Simulation summary

crystal & space group & method & DOS within ~0.2 eV of E$_F$ [states/eV per atom] & average Fermi velocity [10⁵ m/s] & spin polarization around the Fermi energy [%] & largest local magnetic moment (spin contribution) [Bohr magnetons] \\
\hline
NiPdCoFe & Pmmm & PW91 & 0.774 & 3.461 & -61.59 & 2.925 \\